DFT-r2SCAN run on orthorhombic Pca2_1 Hf₀.₅Zr₀.₅O₂ with La and Ti on 6.25% and 3.12% of the cation sites and compensating V_O on 1.56% of the O sites, fully relaxed, one Zr₁₅Hf₁₄La₂TiO₆₃ SQS, uniform switching through the tetragonal P4_2/nmc structure (remark: the same calculation in r2SCAN+rVV10 missed its lab check; real films switch at far lower fields) finished: intrinsic coercive field from the path's steepest slope (forward) = 10.9 MV/cm, intrinsic coercive field from the path's steepest slope (backward) = 6.4 MV/cm
HSE06 on r²SCAN geometries run on amorphous In-Ga-Zn oxide (In:Ga:Zn = 2:1:2), In atom (bonded to 5 O; 3.82 Å from the defect) at interstitial H (charge -1; as H on metal; nearest metals Zn at 1.8 Å, In at 1.9 Å, Zn at 2.4 Å, In at 3.3 Å and Zn at 3.4 Å) (remark: such values missed their lab check, which had only other elements; a learned potential made the glass; usually not the lowest form at this charge) finished: quadrupole coupling C_Q of ¹¹⁵In = 201 MHz
PBEsol on HSE06 geometries run on SiO₂ film on the Si(001) substrate in model 2, regular Si-Si bond with added Cl (charge +1; 1.5 Å into the Si from the interface; nearest its centre are Si at 0.9 Å, Cl at 2.0 Å and Si at 2.0 Å) in a stack (remark: atoms' shifts narrowly missed their lab check; one small model of the interface; the named bond stays whole, and another breaks) finished: initial-state O 1s binding-energy shift caused by the defect (one atom 3.1 Å from the defect's centre) = 0.42 eV, initial-state Si 2p binding-energy shift caused by the defect (one atom 3.2 Å from the defect's centre) = 0.44 eV, initial-state O 1s binding-energy shift caused by the defect (one atom 3.2 Å from the defect's centre) = 0.38 eV, initial-state Si 2p binding-energy shift caused by the defect (one atom 3.5 Å from the defect's centre) = 0.38 eV, initial-state Si 2p binding-energy shift caused by the defect (one atom 3.7 Å from the defect's centre) = 0.34 eV, initial-state Si 2p binding-energy shift caused by the defect (one atom 4.0 Å from the defect's centre) = 0.40 eV
transition-state theory on optB88-vdW//r²SCAN+rVV10 run on amorphous Si3N4 with 4.3 NH2 and 4.3 NH per nm², reaction N-[C2H6ClSi]* + MoCl5 → N-MoCl4* + [C2H6ClSi]Cl at a full inhibitor layer of dichlorodimethylsilane (bound by SiMe2Cl2 + H* → SiC2H6Cl* + HCl; 2.6 per nm²), 1.16 nm² cell, gas at 10 Pa (remark: not checked against measurements; from a constrained structure, not a true saddle; its edge-sharing tetrahedra may be unusually reactive; its electronic state is in doubt; one patch of a glass that a learned potential made; the final products' energy is unknown; the slab has a lower form; with estimated vibrations) finished: log10 of the net rate per site in s⁻¹, ignoring competing reactions (250 °C) = -31.2, log10 of the net rate per site in s⁻¹, ignoring competing reactions (400 °C) = -24.7, log10 of the net rate per site in s⁻¹, ignoring competing reactions (550 °C) = -20.5
DFT-r2SCAN run on Zr-doped Σ5 (310)[001] symmetric tilt grain boundary of bcc Mo, Mo-site substitution, d = 2.1 Å from the GB plane, GB area per solute 0.78 nm² (remark: this method missed its lab check) finished: segregation energy from a substitutional site in bulk Mo (negative if bound) = 0.00 eV
B2GP-PLYP-D3(BJ)//ωB97X-D3(BJ) run on the gas-phase dissociative ionization e⁻ + ZnMe(dmp) → Zn(dmp) + CH3⁺ + 2 e⁻, dmp: 3-dimethylaminopropyl (remark: not checked against measurements) finished: thermochemical threshold energy at 0 K = 12.89 eV
r²SCAN ΔSCF run on α-aluminium oxide, ruthenium interstitial defect, charge -2, atom: Ru with 4 O at 2.03 to 2.62 Å and 5 Al at 2.18 to 2.62 Å, part of the defect (remark: such values missed their lab check, which had only other elements) finished: core-level Ru 3d binding-energy shift (relative to Ru on Al's site at charge -1) = -3.62 eV, initial-state part of the Ru 3d shift (relative to Ru on Al's site at charge -1) = -2.77 eV, final-state (screening) part of the Ru 3d shift (relative to Ru on Al's site at charge -1) = -0.85 eV
DFT (LDA) run on antipolar orthorhombic (Pbca) Hf0.5Zr0.5O2, clamped to the polar phase's (111) plane at -3% biaxial strain, in its own lowest orientation, one quasi-random Hf16Zr16O64 cell (remark: not checked against measurements) finished: shortest edge of the pseudocubic cell = 4.923 Å, middle edge of the pseudocubic cell = 4.963 Å, longest edge of the pseudocubic cell = 5.132 Å
HSE06 on r²SCAN+rVV10 geometries run on interstitial O at the 180° domain wall on (010) in polar orthorhombic (Pca21) Hf0.5Zr0.5O2, no reversal of the tetragonal pattern, no shift between polar layers, [001]-ordered alternating cation planes, defect charge -2 e, site (0, 0, 0.5) in the nonpolar parent cell, areal defect density on the wall 1/(53 Å²) (remark: not checked against measurements; the defect partly reverses its neighbours; the defect changes its form as the wall passes; a layer can be half reversed, so the wall's places are only nominal; the extra O can hold its layer partly reversed; the wall slides freely from some places; the wall is held partway through a step, so it depends on the defects' spacing; uncorrected for its images' field, which can attract the wall) finished: binding energy to the wall (positive if they attract) = 0.165 eV
PBEsol + Boltzmann transport with a constant mean free path run on Zr₅AgSb₃ (space group #193), r2SCAN-optimized geometry (remark: the same calculation in r2SCAN missed its lab check; so anisotropic that a polycrystal's value can lie far from the mean) finished: ordinary weak-field Hall coefficient at 295 K (negative if electron-like) (field along a) = -2.50 ×10⁻¹⁰ m³/C, ordinary weak-field Hall coefficient at 295 K (negative if electron-like) (field along c) = -22.5 ×10⁻¹⁰ m³/C, ordinary weak-field Hall coefficient at 295 K (negative if electron-like) (averaged over directions) = -9.16 ×10⁻¹⁰ m³/C
DFT-HSE06 run on SiO2 on Si0.75Ge0.25(110) strained to Si, Si dangling bond (backed by three Si, a centre of the Pb family) near the interface, 1.0 Å into the Si0.75Ge0.25 from interface 1, Fermi level at the VBM of Si0.75Ge0.25, against H2 molecules (remark: one site in one model; not checked against measurements) finished: formation energy from the H-passivated site (charge +1) = 1.32 eV, formation energy from the H-passivated site (charge 0) = 1.17 eV, formation energy from the H-passivated site (charge -1) = 1.81 eV
HISS run on InGaZnO₄ (indium gallium zinc oxide) (space group #10), platinum replacing gallium, cation-ordered structure, total magnetic moment 1 μB for q = 0 and 0 μB for q = -1 (remark: this method missed its lab check) finished: transition level above valence band (0/-1) = 2.92 eV, transition level below conduction band (0/-1) = 1.12 eV
DFT-HSE06 run on quartz (silicon dioxide) (space group #154), iron interstitial defect, spin magnetic moments of 3 and 4 μB in charge states +1 and 0, respectively, metastable in charge state 0 (remark: such energies were too low in their lab check) finished: vertical photoionization energy (electron release from charge 0) = 3.93 eV, vertical emission energy if radiative (hole capture at charge 0) = 3.90 eV
r²SCAN-D4//ωB97X-D3(BJ) run on the gas-phase ligand exchange WO2Cl2 + Si2H6 → WH(O)2Cl + SiH3SiH2Cl (remark: not checked against measurements) finished: activation enthalpy at 298 K (from separated reactants, singlet path) = 100.1 kJ/mol
HISS run on F-for-O substitution in amorphous In-Zn oxide with 1 In to every 2 Zn, at an O site originally bonded to Zn at 2.02 Å, In at 2.09 Å, In at 2.13 Å, Zn at 2.22 Å, Fermi level at the conduction band minimum, against ½F2 and ½O2 (remark: a learned potential made the glass; not checked against measurements; one site in one model; may include the glass's own relaxation) finished: formation energy (charge +1) = -0.37 eV
harmonic transition-state theory on RPBE//rev-vdW-DF2 run on dissociation of adsorbed AlH(CH₃) into adsorbed Al(CH₃) and H on the Al/Ir-terminated IrAl(110) surface finished: log10 of the backward rate constant in s⁻¹ (300 °C, per site at unit coverages) = 11.0